* amorphous InGaZnO4 quenched at 3 K/ps, O atom (bonded to 1 In, 1 Ga and 1 Zn; to 1 In, 1 Ga and 2 Zn without the defect; 1.93 Å from the defect) at interstitial H (charge -1; as a hydroxyl; nearest metals Ga at 2.4 Å, Ga at 2.5 Å, Zn at 2.5 Å, Ga at 2.6 Å and In at 2.7 Å): LAK on r2SCAN geometries (remark: such values missed their lab check; a learned potential made the glass; metals trap two of the electrons, and in HSE06 such forms are almost never as stable as charge +1; includes a lasting rearrangement of the glass) quadrupole coupling C_Q of ¹⁷O -3.42 MHz